First-principles data

Calculations on BaAlSiH [P3m1] with derived from G0W0 from r2SCAN (with r2SCAN's spin-orbit coupling added) yield a calculated absolute offset from 1.7 eV of the G₀W₀ energy gap Eg including spin-orbit interaction of 0.38 eV.
With derived from G0W0 from r2SCAN (with r2SCAN's spin-orbit coupling added), we obtain for KGeSiH [P3m1, trigonal] a calculated absolute offset from 1.7 eV of the G₀W₀ energy gap Eg including spin-orbit interaction of 0.14 eV.
Calculations on MgCdSn2P4 [I-4, tetragonal] with derived from G0W0 from r2SCAN (with r2SCAN's spin-orbit coupling added) yield a calculated absolute offset from 1.7 eV of the G₀W₀ energy gap Eg including spin-orbit interaction of 0.02 eV.
Calculations on magnesium germanium phosphide [P-4m2, tetragonal] with derived from G0W0 from r2SCAN (with r2SCAN's spin-orbit coupling added) yield a calculated absolute offset from 1.7 eV of the G₀W₀ energy gap Eg including spin-orbit interaction of 0.44 eV.